Computed values

We ran BLYP on Nb₂ZrHfO₈ (No. 25) and found that its average DOS within approximately ±0.4 eV of the Fermi level is 0.493 states/eV per atom.
We ran PBE+D3(BJ) on Hf2VSnSe8 (P-3m1) (+3% shear strain between [11-20] and [1-100]) and found that its average DOS within approximately ±0.4 eV of the Fermi level is 0.310 states/eV per atom, its spin polarization P close to the Fermi level is 56.97 %, its highest spin magnetic moment among all atomic sites is 1.354 Bohr magnetons, its E(ε) − E(0) is 2.461 meV atom⁻¹ and its shear stress σs is 1.181 GPa.
When InSb-IV (Cmcm) is calculated with r2SCAN, the average DOS within approximately ±0.4 eV of the Fermi level is 0.376 states/eV per atom and the ΔE relative to the ZB phase is 181.2 meV atom⁻¹.
We ran PBE+D2 on Ru₂Si₅ (No. 123) and found that its average DOS within approximately ±0.4 eV of the Fermi level is 0.287 states/eV per atom.
When Fe (I4/mmm) is calculated with r2SCAN, the average DOS within approximately ±0.4 eV of the Fermi level is 1.109 states/eV per atom and the highest spin magnetic moment among all atomic sites is 2.509 Bohr magnetons. As measured, Fe (γ (fcc), Fm-3m) has an ordered moment of 0.7 μB (for Fe, approximate, metastable γ-Fe at low temperature).
We ran PBEsol on CrTiCN (Cm) (+2.4% biaxial strain in the (001) plane) and found that its average DOS within approximately ±0.4 eV of the Fermi level is 0.366 states/eV per atom, its highest spin magnetic moment among all atomic sites is 1.615 Bohr magnetons, its E(ε) − E(0) is 18.43 meV atom⁻¹ and its ⟨σ∥⟩ (tension positive) is 13.48 GPa.
When delta3-MoN (+3.6% [0001] uniaxial strain) is calculated with PBE, the average DOS within approximately ±0.4 eV of the Fermi level is 0.446 states/eV per atom.
We ran RPBE on CoIr₇Ti₄ (No. 12) (fixed Sc₄Ir₇Co cell) and found that its average DOS within approximately ±0.4 eV of the Fermi level is 1.331 states/eV per atom.